First-principles data

Q: What does LDA give for neutral V<sub>Se</sub> (site 3 of 3) in trigonal Sn<sub>2</sub>GeSe<sub>3</sub> [P3m1] (supercell size: 24 atoms, reference: pure elements) (remark: doubtful: it includes the strain energy of another functional's geometry)?
A: The formation energy is 2.17 eV.

Task: estimate the LDA result for a neutral Sn vacancy (site 2 of 2) in TiSn2PtSe8 [P3m1] (36-atom cell, from the pure elements) (remark: doubtful: it includes the strain energy of another functional's geometry).
Answer: formation energy 3.89 eV

Q: What does LDA give for a neutral Cu-on-Ag antisite defect (CuAg) in tetragonal Ag2CuSnSe4 [I-42m] (32-atom cell, from the pure elements) (remark: doubtful: it includes the strain energy of another functional's geometry)?
A: The formation energy is -0.04 eV.

Q: What does HSE06 give for a neutral Zr-on-Bi antisite in Zr10In3Bi3 [P-62m] (32-atom cell, from the pure elements) (remark: doubtful: it includes the strain energy of another functional's geometry)?
A: The formation energy is 1.97 eV.

Q: What does r2SCAN give for neutral V<sub>H</sub> in monoclinic SrHOI [C2/m] (supercell size: 32 atoms, reference: pure elements) (remark: doubtful: it includes the strain energy of another functional's geometry)?
A: The formation energy is 2.95 eV.

Task: estimate the PBEsol result for neutral V<sub>Mg</sub> in tetragonal MgCu<sub>2</sub>SbS<sub>4</sub> [I-42m] (supercell size: 32 atoms, reference: pure elements).
Answer: formation energy 2.63 eV

Q: What does PBEsol give for neutral Y<sub>i</sub> in hexagonal YCu<sub>3</sub>Al<sub>2</sub> [P6/mmm] (supercell size: 54 atoms, reference: pure elements)?
A: The formation energy is 1.15 eV.

Q: What does PBEsol give for neutral Sn<sub>Ni</sub> (site 3 of 4) in monoclinic La<sub>3</sub>Ni<sub>8</sub>Sn [Cm] (supercell size: 36 atoms, reference: pure elements)?
A: The formation energy is 0.29 eV.

Task: estimate the r²SCAN+SOC result for a neutral Ge vacancy (3-fold site) in GeSe [Cm] (30-atom cell, Ge-rich) (remark: doubtful: it includes the strain energy of another functional's geometry).
Answer: formation energy 0.60 eV

Q: What does HSE06 give for neutral V<sub>Ru</sub> in tetragonal TaNbRu<sub>4</sub>Co<sub>2</sub> [P4/mmm] (supercell size: 32 atoms, reference: pure elements) (remark: doubtful: it includes the strain energy of another functional's geometry)?
A: The formation energy is 2.82 eV.

Q: What does PBEsol give for neutral V<sub>O</sub> (site 2 of 3) in orthorhombic tantalum pentoxide [Cmmm] (Ta-rich limit, 28-atom supercell)?
A: The formation energy is 1.91 eV.

Q: What does r2SCAN give for a neutral N interstitial in Ti2Ni [I4/mcm] (24-atom cell, Ni-rich) (remark: doubtful: a label or description may not fit the structure that was computed)?
A: The formation energy is -2.53 eV.

Task: estimate the HSE06+D3(BJ) result for neutral V<sub>W</sub> (next to 1 S and 5 Se) in monoclinic Ta<sub>2</sub>W<sub>2</sub>S<sub>3</sub>Se<sub>5</sub> [Pm] (supercell size: 24 atoms, reference: pure elements) (remark: doubtful: it includes the strain energy of another functional's geometry).
Answer: formation energy 5.42 eV

Q: What does HSE06 give for neutral V<sub>Zr</sub> (15-fold site) in monoclinic Zr<sub>3</sub>Pd<sub>2</sub>Zn<sub>7</sub> [C2/m] (supercell size: 36 atoms, reference: pure elements) (remark: doubtful: it includes the strain energy of another functional's geometry)?
A: The formation energy is 1.20 eV.

Q: What does LDA give for neutral V<sub>Zn</sub> in monoclinic SrZnBiSb [C2/m] (supercell size: 32 atoms, reference: pure elements) (remark: doubtful: it includes the strain energy of another functional's geometry)?
A: The formation energy is 0.36 eV.

Task: estimate the PBEsol result for a neutral Pd-on-Ag antisite in PtPdAgB [R3m] (28-atom cell, from the pure elements).
Answer: formation energy 0.21 eV

Task: estimate the PBEsol result for neutral O<sub>i</sub> in hexagonal Au<sub>2</sub>Zn<sub>3</sub>Sn<sub>2</sub> [P6<sub>3</sub>/mmc] (supercell size: 42 atoms, reference: pure elements).
Answer: formation energy -1.55 eV

Task: estimate the HSE06 result for neutral H<sub>i</sub> in tetragonal BaIrRhB<sub>2</sub> [I-4m2] (supercell size: 25 atoms, reference: pure elements) (remark: doubtful: it includes the strain energy of another functional's geometry).
Answer: formation energy -0.55 eV

Task: estimate the MACE-MPA-0 (machine-learned potential) result for neutral H<sub>i</sub> in monoclinic CdSn<sub>5</sub>Te<sub>6</sub> [C2/m] (supercell size: 36 atoms, reference: pure elements).
Answer: formation energy 0.84 eV

Q: What does r²SCAN+SOC give for a neutral Au vacancy (next to 8 Au and 4 Zn) in Au5Ag4Zn4 [P-1] (26-atom cell, from the pure elements) (remark: doubtful: it includes the strain energy of another functional's geometry)?
A: The formation energy is 0.52 eV.

Task: estimate the r2SCAN result for neutral V<sub>Ni</sub> (next to 6 Ge, 4 Ni and 1 Pt) in trigonal PdNi<sub>5</sub>PtGe<sub>4</sub> [P3m1] (supercell size: 33 atoms, reference: pure elements).
Answer: formation energy 0.66 eV

Task: estimate the r²SCAN+rVV10+SOC result for neutral V<sub>Mg</sub> (site 2 of 2) in monoclinic Mg<sub>3</sub>Hf<sub>2</sub>TiN<sub>6</sub> [C2/m] (supercell size: 36 atoms, reference: pure elements) (remark: doubtful: it includes the strain energy of another functional's geometry).
Answer: formation energy 6.19 eV

Q: What does r2SCAN give for neutral V<sub>Mo</sub> (site 1 of 3) in rhombohedral WMo<sub>5</sub>N<sub>6</sub> [R32] (supercell size: 48 atoms, reference: pure elements)?
A: The formation energy is -1.36 eV.

Q: What does HSE06 give for a neutral Ag vacancy (site 5 of 5) in Ag12Zn3Ga [P4/mmm] (32-atom cell, from the pure elements) (remark: doubtful: it includes the strain energy of another functional's geometry)?
A: The formation energy is 0.52 eV.

Task: estimate the PBEsol result for neutral Ba<sub>i</sub> in triclinic BaVSnF<sub>6</sub> [P1] (supercell size: 27 atoms, reference: pure elements) (remark: doubtful).
Answer: formation energy -1.11 eV

Task: estimate the PET-OMat-S (machine-learned potential) result for neutral Ga<sub>Hf</sub> (next to 10 Cu, 2 Ga and 2 Hf) in orthorhombic Hf<sub>2</sub>Cu<sub>3</sub>Ga [Fmmm] (supercell size: 36 atoms, reference: pure elements).
Answer: formation energy 0.87 eV

Q: What does r2SCAN give for a neutral In-on-As antisite (site 1 of 3) in In5AlAs3Sb3 [Pm] (24-atom cell, from the pure elements) (remark: doubtful)?
A: The formation energy is 1.70 eV.

Task: estimate the PBEsol result for neutral Ga<sub>La</sub> (8-fold site) in tetragonal La<sub>3</sub>YGa<sub>4</sub> [P4/mmm] (supercell size: 32 atoms, reference: pure elements).
Answer: formation energy 0.91 eV

Q: What does PET-MAD-S 1.6 (machine-learned potential) give for neutral V<sub>Sb</sub> in tetragonal InB<sub>4</sub>PSb<sub>4</sub> [I-4] (supercell size: 30 atoms, reference: pure elements)?
A: The formation energy is 1.25 eV.

Q: What does r2SCAN give for a neutral Na vacancy in NaAlSi [P4/nmm] (24-atom cell, from the pure elements) (remark: doubtful)?
A: The formation energy is 1.16 eV.

Task: estimate the PBEsol result for neutral V<sub>Sc</sub> (site 1 of 2) in rhombohedral MgSc<sub>2</sub>HfO<sub>6</sub> [R3] (supercell size: 40 atoms, reference: pure elements).
Answer: formation energy 13.15 eV

Task: estimate the HSE06 result for neutral K<sub>i</sub> in orthorhombic K<sub>4</sub>Cu<sub>2</sub>AsSb [Amm2] (supercell size: 32 atoms, reference: pure elements) (remark: doubtful: it includes the strain energy of another functional's geometry).
Answer: formation energy 2.27 eV